Calculated properties

Ag2Cu3 (P4/mmm), (110) surface, 7.9 Å film; MACE-MPA-0 (machine-learned potential); E_surf: 1.01 J m⁻²
Ba₂PtSi (No. 160), (11-20) face, t_film = 6.5 Å; SevenNet-0 (machine-learned potential); E_surf: 0.31 J m⁻²
Pt₄PdNi₅ (No. 123), (101) face, t_film = 10.6 Å; PBEsol (remark: doubtful: the cells may differ in a second way, such as a distortion that only some of them made, so their differences needn't come from the stated change); E_surf: 2.33 J m⁻²
Sr₂Ca₂In₂N (No. 141), (110) face, t_film = 7.3 Å; HSE06 (remark: doubtful: it includes the strain energy of another functional's geometry); E_surf: 0.74 J m⁻²